First-principles data

Calculations on PtF6_ad → PtF5_ad + F_ad on PtSi (011) (Si-terminated, axes b < a < c) with rev-vdW-DF2 (remark: it probably has a faster way to split; further bonds break past the saddle) yield a Pt-F distance in the transition state (breaking bond) of 2.37 Å, a magnitude of the transition state's imaginary frequency (rigid slab) of 89 cm-1, a net Bader charge on the adsorbate in the transition state of -2.03 e and a zero-point correction to the forward barrier of -0.02 eV.